Computed values

bare Rh(111) surface, surface Rh atom (bonded to 9 Rh, and to Cl of the adsorbate; level with the adsorbate-free surface's top heavy atom; one of 3 alike) beside intact adsorbed SiHCl3, θ = 1.01 nm⁻² by r2SCAN ΔSCF on r2SCAN+rVV10 geometries (remark: its lab check passed, but had no case like this; at best metastable, as a reacted form is lower) → core-level Rh 3d5/2 binding energy (from the Fermi level, calibrated to one measured line) 306.77 eV, core-level Rh 3d5/2 binding-energy shift (relative to the substrate's own line) -0.45 eV, initial-state part of the Rh 3d5/2 shift (relative to the substrate's own line) -0.47 eV, final-state (screening) part of the Rh 3d5/2 shift (relative to the substrate's own line) 0.02 eV